Simulation summary

Calculations on the gas-phase oxidative addition RhCl(PF3) + N2H4 → Rh(NH2)2Cl(PF3) with PBE0-D3(BJ) on a saddle from the learned potential OrbMol-v2 (remark: not checked against measurements; DFT didn't confirm this saddle) yield an electronic energy of the transition state for step 2 of 2 on the singlet pathway relative to the separated reactants of -19.0 kJ mol⁻¹. With r²SCAN with a full core hole, we obtain for an O atom (neighbours Ga at 1.83 Å (which has 4 O), Zn at 1.98 Å (4 O), Zn at 2.10 Å (4 O), In at 2.23 Å (6 O)) in amorphous InGaZnO4 (defect-free, quenched sample 8, 1 eV broadening, energy scale calibrated to ZnO's measured peak) (remark: not checked against measurements; a learned potential made the glass) a cross section at the 1st of 3 maxima in the O K-edge NEXAFS spectrum of 0.92 Mb, a X-ray absorption cross-section σ at the 2nd of 3 O K-edge peaks of 1.11 Mb and an absolute height of the 3rd of 3 oxygen K-edge absorption peaks of 0.43 Mb. With HSE06+rVV10 on r²SCAN+rVV10 geometries, we obtain for one iron atom on an unsupported 1T-SnS₂ monolayer with two sulfur vacancies, one on each side, at the closest possible distance (remark: not checked against measurements; assumes that the spin changes freely) an out-of-plane migration barrier through the layer from the landing site of 1.05 eV. Calculations on rutile TiO2 with 1 Hf for Ti in 8 formula units ((001) film at 0% biaxial strain, space group C2/m, the ideal rutile cell's axes a ≤ b) with DFT (LDA) (remark: the same calculation in r2SCAN+rVV10 missed its lab check; r2SCAN+rVV10 missed a lab check of how strain shifts anatase's soft mode; undoped rutile TiO2 comes out much too soft) yield a soft phonon frequency for polarization along a of 50 cm^-1, a polar soft-mode frequency ω_SM along b of 50 cm^-1, a soft-mode frequency ω_s in the c direction of 84 cm^-1, a ratio of the soft-mode dielectric strength to the ionic permittivity along a of 0.33, a soft-mode fraction of the ionic dielectric tensor component ε_ion,bb of 0.33 and a soft-mode share of the c-axis lattice permittivity of 0.46. With CCSD(T)//ωB97X-D3(BJ), we obtain for the gas-phase dissociative electron attachment e⁻ + Sn(OMe) → Sn + OCH3⁻ (remark: not checked against measurements; an atom's spin-orbit lowering may be too small) a 0 K thermochemical limit for the reaction of 1.64 eV. With harmonic transition-state theory on r²SCAN+rVV10//rev-vdW-DF2, we obtain for CH₃NCH* → CH₃N* + CH* on Al/Ni-terminated NiAl(110) (remark: the same calculation in rev-vdW-DF2 missed its lab check on barriers) a log10(k_f/s⁻¹) at 200 °C of 2.2, a log10(k_f/s⁻¹) at 300 °C of 4.1, a log10(k_f/s⁻¹) at 400 °C of 5.5 and a log10 of the reverse reaction rate per site in s⁻¹ at unit coverages and 300 °C of 2.0. With r²SCAN ΔSCF on r²SCAN+rVV10 geometries, we obtain for a C atom (bonded to 3 H and C; one of 4 alike) of intact adsorbed SiH2(NEt2)2 on bare CoSi2(111), ending in a Si-Co-Si trilayer (coverage 0.91 per nm²) (remark: not checked against measurements; partly dissociated, with a bond stretched by over 18%; at best metastable, as a reacted form is lower) a core-level C 1s binding-energy shift (relative to C bonded to 3 H and C in gaseous SiH2(NEt2)2, after adding the adsorbate-free surface's work function) of -0.40 eV, an initial-state part of the C 1s shift (relative to C bonded to 3 H and C in gaseous SiH2(NEt2)2, after adding the adsorbate-free surface's work function) of 1.41 eV and a final-state (screening) part of the C 1s shift (relative to C bonded to 3 H and C in gaseous SiH2(NEt2)2, after adding the adsorbate-free surface's work function) of -1.81 eV. With r²SCAN+rVV10, we obtain for ZnMe2 adsorbed on bare β-Ga2O3(010) (coverage 0.73 per nm², reacted: split into ZnCH3 (on O) and CH3 (on Ga), 1 Zn-C bond opened) (remark: not checked against measurements; the surface is metastable, as it has a lower form; other products may be lower) an energy of reactive adsorption from the gas phase, negative for exothermic adsorption of -3.05 eV.